RbNa3HF3 (space group Pm-3m) was studied in the Bethe-Salpeter equation (on r²SCAN's bands), where its lowest singlet exciton binding energy from the Bethe–Salpeter equation equals 1.748 eV, its energy of the first bright exciton relative to the lowest singlet exciton equals 0.000 meV, its total oscillator strength of the lowest bright exciton equals 11.82 per nm³, its first bright exciton's oscillator strength in its most strongly absorbed polarisation equals 11.8 per nm³ and its singlet–triplet energy gap ΔEST equals 1023.7 meV. Within the Bethe-Salpeter equation (on r²SCAN's bands), SnClF (space group Pnma) is found to have a lowest singlet exciton binding energy from the Bethe–Salpeter equation of 0.459 eV, an energy of the first bright exciton relative to the lowest singlet exciton of 0.000 meV, an energy difference ΔE between the first non-dark singlet state and the lowest singlet state of 0.000 meV, a total oscillator strength of the lowest bright exciton of 0.55 per nm³, a first bright exciton's oscillator strength in its most strongly absorbed polarisation of 1.7 per nm³ and a singlet–triplet energy gap ΔEST of 608.7 meV.